Compound; System; Method; Remark; Mean length of the O-Si bonds to the surface [Å]; Mean Bader charge of a molecule's largest adsorbed fragment [e]; Change in the cell's dipole moment from the uninhibited surface (positive if its positive end points outward) [e Å]
non-crystalline Si3N4 with 4.3 surface NH2 and 4.3 surface NH per square nanometer; inhibitor layer of butyltrihydroxysilane (bound by Si(nBu)(OH)3 + NH2* → SiC4H11O3* + NH3), surface cell area 1.16 nm², 0.9 molecules nm⁻²; r2SCAN+rVV10; "one patch of a glass that a learned potential made; the slab has a lower form"; 1.65; -0.92; -0.35
methylated amorphous SiO2 (a model of SiOCH), with 2.8 Si-CH3 and 1.4 OH per nm²; full inhibitor layer of acetic acid (bound by AcOH + OH* → C2H3O2* + H2O), 1.45 nm² cell, 0.7 molecules per nm²; r2SCAN+rVV10; "another form might fill its gaps; one patch of a glass that a learned potential made; the slab may have a lower form"; 1.66; -0.84; 0.31